formula  case  functional  remark  log10 of the equilibrium fractional coverage by the intact molecule, ignoring reactions (250 °C)
amorphous HfO2 surface with 6.7 F atoms per nm²  tricarbonyl(trimethylenemethane)ruthenium adsorbed on a full inhibitor layer of butanethiol (bound by BuSH + F* → C4H9S* + HF; 4.2 per nm²), 1.19 nm² supercell, gas pressure 10 Pa  transition-state theory on HSE06-D3(BJ)//r2SCAN+rVV10  not checked against measurements; one patch of a glass that a learned potential made; the slab has a lower form; with estimated vibrations  -7.9